DFT results

Compound; Space group; Functional; Formation energy per atom [eV/atom]
IrSnAs; P2_1/c; r²SCAN; -0.3
VFeIr2; P4/mmm; r²SCAN; -0.4
Na3Sr2EuBiAs2; Amm2; r2SCAN+rVV10; -1.0
NiZn4; I4/m; r²SCAN; -0.1
BaPd5As2; Immm; r²SCAN; -0.6
Cs3CeDy3Se8; R-3m; r2SCAN+rVV10; -2.0
Ru2GaAs; P4/mmm; r²SCAN; -0.2
WMo2Fe; Cmm2; r²SCAN; 0.1
Sr2NiRuO6; Fm-3m; r2SCAN+U; -2.1
Hg3UTe2Br6; C2/m; r2SCAN+U; -0.9
Ti7Bi; I4/mmm; r²SCAN; -0.1
La2MgHf; P4/mmm; r²SCAN; 0.1
AcRePO; P4/nmm; r²SCAN; -1.9
V2RhPd; P4/mmm; r²SCAN; -0.3
Rb2AuPuO6; I4/mmm; r²SCAN; -1.8
Sr2AuAs; Fm-3m; r2SCAN+rVV10; -1.1